Computed values

FGaH2 (space group P4/mmm, no. 123)
functional: PW91
remark: without LO-TO splitting
highest Γ-point phonon frequency: 1653 cm-1